Calculated properties

crystal	space group	theory	per-atom electron population of the occupied Bi(6p) states	mean energy of the filled bismuth 6p states measured from the valence band edge [eV]
Cs2LiScBi2	Ibam	r2SCAN+rVV10	4.5	-1.26